| crystal | symmetry | method | result |
|---|---|---|---|
| Cd2(BO3)(OH)·H2O | P1 | r²SCAN | electron effective mass m* 0.42 m₀ |
| SrCu2Al3 | Cmcm | r²SCAN | stiffness matrix element C11 117 GPa; stiffness matrix element C12 54.2 GPa; stiffness matrix element C13 32.0 GPa; stiffness matrix element C22 135 GPa; stiffness matrix element C23 53.3 GPa; stiffness matrix element C33 174 GPa |